First-principles data

Compound; Case; Functional; Remark; Quadrupole interaction constant C_Q of the ⁷¹Ga nucleus [MHz]; Asymmetry ηQ of the quadrupole coupling tensor
amorphous InGaZnO4 of low density (5.53 g/cm³); "Ga atom (bonded to 4 O; 2.61 Å from the defect) at an O vacancy (charge +2; the missing O was bonded to 1 In, 1 Ga and 1 Zn; nearest metals Ga at 2.0 Å, Zn at 2.1 Å, In at 2.3 Å, Ga at 2.6 Å and Ga at 3.3 Å)"; r2SCAN meta-GGA; "such values missed their lab check; a learned potential made the glass; includes a lasting rearrangement of the glass"; 15.5; 0.84